1. Sr$_{3}$Pd$_{2}$As$_{3}$ [Cmcm], (010) face: r2SCAN specific surface energy 0.64 J/m²
2. CaLaSi [P6$_{3}$/mmc], (11$\bar{2}$2) face: r2SCAN specific surface energy 0.64 J/m²
3. 1H-CaAlSi, (0001) face: r2SCAN specific surface energy 0.99 J/m²
4. cubic lead difluoride, (111) face: r²SCAN+rVV10 specific surface energy 0.37 J/m²
5. BaNi$_{2}$P$_{2}$ [I4/mmm], (101) face, without spin polarization: PBE specific surface energy 0.74 J/m²
6. B20 RuGe [P2$_{1}$3], (110) face: r²SCAN+rVV10 specific surface energy 2.12 J/m²
7. gamma-zirconium monohydride, (112) face: r²SCAN+rVV10 specific surface energy 2.04 J/m²
8. DyIrSi$_{3}$ [I4mm], (100) face: r2SCAN specific surface energy 1.33 J/m²
9. indium monochloride [Cmcm], (131) face: r²SCAN+rVV10 specific surface energy 0.23 J/m²
10. Zr$_{2}$WPd [Fm$\bar{3}$m], (110) face: r²SCAN+rVV10 specific surface energy 2.35 J/m²
11. Th2PtSi3 [Imm2], (110) surface: r²SCAN+rVV10 specific surface energy 1.69 J/m²
12. ZrGa2Al [I4/mmm], (114) surface: r2SCAN specific surface energy 1.21 J/m²
13. CsPt$_{2}$ [Cmmm], (112) face: PBE specific surface energy 0.41 J/m²
14. HfIrSn [P-62m], (20-21) surface: r2SCAN specific surface energy 1.52 J/m²
15. AcGaGe [P$\bar{3}$m1], (01$\bar{1}$2) face: r2SCAN specific surface energy 0.83 J/m²
16. Nd3YTi4O14 [R-3m], (11-20) surface: r2SCAN specific surface energy 1.16 J/m²
17. BaLaAu$_{2}$ [Fm$\bar{3}$m], (331) face: PBE specific surface energy 0.50 J/m²
18. MnAl [P4/nmm], (001) surface: PBE specific surface energy 1.13 J/m²
19. AcPtSn [P21/c], (10-1) surface: r²SCAN+rVV10 specific surface energy 0.88 J/m²
20. K3Cu4Se4 [P2/m], (101) surface: PBE specific surface energy 0.23 J/m²
21. La$_{3}$Sn [I4/mmm], (001) face: PBE specific surface energy 0.70 J/m²
22. Zr2MoRh [Fm-3m], (110) surface: r²SCAN+rVV10 specific surface energy 2.48 J/m²
23. CsIrPtSb2 [I-4m2], (001) surface: r²SCAN+rVV10 specific surface energy 0.40 J/m²
24. BaPdP [P2$_{1}$3], (100) face: r2SCAN specific surface energy 0.83 J/m²
25. gold [P6$_{3}$/mmc], (10$\bar{1}$0) face, alternative termination: r2SCAN specific surface energy 1.00 J/m²; vs observed: Au (Fm-3m): mean surface energy 1.41 J/m² (at melting point, in vacuum, zero creep)
26. ThAg$_{2}$ [P6/mmm], (10$\bar{1}$0) face: PBE specific surface energy 1.19 J/m²
27. Au2Pb [Fd-3m], (111) surface, another cut: r2SCAN specific surface energy 0.73 J/m²
28. Cu3Au-type Pt$_{3}$Zn, (221) face: r2SCAN specific surface energy 1.75 J/m²
29. orthorhombic antiperovskite Ba$_{3}$SiO, (100) face: r²SCAN+rVV10 specific surface energy 0.58 J/m²
30. KLiIr4Si4 [P4/mmm], (001) surface: PBE specific surface energy 0.33 J/m²
31. ZrNb [Pm-3m], (110) surface: r2SCAN specific surface energy 1.72 J/m²
32. Zn$_{4}$P$_{6}$ON$_{12}$ [I$\bar{4}$3m], (110) face: r2SCAN (remark: may be polar) specific surface energy 2.20 J/m²